Calculated properties

We ran HSE06 on r2SCAN geometries on an O atom (bonded to 1 Ga and 2 Zn at 1.82 to 1.95 Å) (the 3rd highest in coupling of 3 such) in amorphous Ga-Zn oxide (Ga:Zn = 1:1) (defect-free, quenched sample 5) (remark: such values missed their lab check; a learned potential made the glass) and found that its quadrupole coupling C_Q of ¹⁷O is 4.11 MHz.
We ran DFT-r2SCAN on an O atom (bonded to 1 In, 1 Ga and 1 Zn; 3.93 Å from the defect) at interstitial H (charge -1; as H on metal; nearest metals In at 1.8 Å, Zn at 1.9 Å, Zn at 2.5 Å, Zn at 3.0 Å and Zn at 3.0 Å) in a-In–Ga–Zn–O with cation ratio In:Ga:Zn = 1:3:6 (remark: such values missed their lab check; a learned potential made the glass; usually not the lowest form at this charge) and found that its quadrupole coupling C_Q of ¹⁷O is 3.72 MHz and its field-gradient asymmetry η is 0.10.
We ran DFT-r2SCAN on an O atom (bonded to 4 In at 2.12 to 2.24 Å) in a-In–Ga–Zn–O with cation ratio In:Ga:Zn = 2:1:1 (sample 8, generated by quenching, no defect introduced) (remark: such values missed their lab check; a learned potential made the glass) and found that its quadrupole coupling C_Q of ¹⁷O is -2.37 MHz and its field-gradient asymmetry η is 0.63.
We ran LAK on r2SCAN geometries on an O atom (bonded to 1 In and 2 Zn; 3.38 Å from the defect) at an O vacancy holding one H (charge -1; as H on metal; the missing O was bonded to 1 In and 3 Zn; nearest metals Zn at 1.7 Å, In at 1.8 Å, Zn at 2.2 Å, Zn at 2.5 Å and Zn at 3.5 Å) in a-In–Ga–Zn–O with cation ratio In:Ga:Zn = 1:1:2 (remark: such values missed their lab check; a learned potential made the glass; it may ionize in a larger cell; metals trap two of the electrons, and in HSE06 such forms are almost never as stable as charge +1) and found that its quadrupole coupling C_Q of ¹⁷O is 4.25 MHz.
When an O atom (bonded to 3 In and 1 Ga; 3.95 Å from the defect) at interstitial H (charge -1; as a hydroxyl; nearest metals In at 2.7 Å, In at 2.7 Å, In at 2.7 Å, In at 2.8 Å and Ga at 3.1 Å) in a-In–Ga–Zn–O with cation ratio In:Ga:Zn = 3:1:1 is calculated with LAK on r2SCAN geometries (remark: such values missed their lab check; a learned potential made the glass; metals trap two of the electrons, and in HSE06 such forms are almost never as stable as charge +1; includes a lasting rearrangement of the glass), the quadrupole coupling C_Q of ¹⁷O is 2.85 MHz.
When an O atom (bonded to 1 In, 2 Ga and 1 Zn; 3.79 Å from the defect) at interstitial H (charge -1; as H on metal; nearest metals In at 1.7 Å, In at 3.0 Å, Ga at 3.1 Å, Ga at 3.3 Å and Ga at 3.6 Å) in a-In–Ga–Zn–O with cation ratio In:Ga:Zn = 2:3:1 is calculated with HSE06 on r2SCAN geometries (remark: such values missed their lab check; a learned potential made the glass; usually not the lowest form at this charge), the quadrupole coupling C_Q of ¹⁷O is 2.83 MHz.
We ran LAK on r2SCAN geometries on an O atom (bonded to 3 Ga; 3.67 Å from the defect) at interstitial H (charge +1; as a hydroxyl; nearest metals Ga at 2.4 Å, In at 2.6 Å, Ga at 2.7 Å, Ga at 2.9 Å and Ga at 3.0 Å) in amorphous indium-gallium oxide (1:5 In:Ga) (remark: such values missed their lab check; a learned potential made the glass) and found that its quadrupole coupling C_Q of ¹⁷O is 4.08 MHz.
We ran DFT-r2SCAN on an O atom (bonded to 1 In and 3 Ga at 1.91 to 2.16 Å) in amorphous In-Ga oxide (In:Ga = 1:2) (defect-free, quenched sample 7) (remark: such values missed their lab check; a learned potential made the glass) and found that its quadrupole coupling C_Q of ¹⁷O is -3.37 MHz and its field-gradient asymmetry η is 0.15.